crystal & symmetry & functional & remark & result & expt. \\
\hline
Hf6Ag7F31 & R-3, No. 148 & r2SCAN0 & - & calculated direct band gap 5.97 eV; crystal density 7.43 g/cm3; formation energy with respect to competing phases -12 meV/atom & - \\
InZnAsTe & Pmn21, No. 31 & HSE06 & - & calculated direct band gap 1.24 eV; bandgap calculated with spin–orbit coupling (SOC) 1.03 eV & - \\
TiBi2O5 & Cmc21, No. 36 & HSEsol & - & calculated direct band gap 3.87 eV; crystal density 7.50 g/cm3; formation energy with respect to competing phases 20 meV/atom & - \\
MnSc2O4 & Fd-3m & HSE06 & - & calculated direct band gap 4.39 eV & - \\
ZnCdGe2As4 & I-4, No. 82 & HSE06 & - & calculated direct band gap 0.79 eV & - \\
TmBiO3 & R3c & PBE0 & 4f levels left out & calculated direct band gap 5.34 eV & - \\
ZnN6 & P21/c, No. 14 & HSE06 & - & calculated direct band gap 5.29 eV & - \\
CaGeO3 & C2/c, No. 15 & HSE06 & - & calculated direct band gap 5.07 eV & - \\
CoY3O6 & R-3, No. 148 & HSE06 & - & calculated direct band gap 4.51 eV; bandgap calculated with spin–orbit coupling (SOC) 4.50 eV & - \\
AlSiCN & Pmn21, No. 31 & r2SCAN & - & calculated direct band gap 4.22 eV & - \\
Bi2PbSe4 & R-3m, No. 166 & HSE06 & - & calculated direct band gap 0.90 eV & band gap 0.32 eV \\
CuKTe & P63/mmc, No. 194 & HSE06 & - & calculated direct band gap 1.61 eV; crystal density 4.35 g/cm3; formation energy with respect to competing phases -44 meV/atom & - \\
HgBeS2 & I-42d & HSE06 & - & calculated direct band gap 2.53 eV; bandgap calculated with spin–orbit coupling (SOC) 2.52 eV; crystal density 5.94 g/cm3; formation energy with respect to competing phases 39 meV/atom & - \\
double perovskite TaInCa2O6 & - & r2SCAN & - & calculated direct band gap 4.79 eV & - \\
GaSiO3 & I41/a, No. 88 & HSE06 & - & calculated direct band gap 4.44 eV; bandgap calculated with spin–orbit coupling (SOC) 4.42 eV & - \\
AlGeO3 & P-31m & r2SCAN & - & calculated direct band gap 4.02 eV & - \\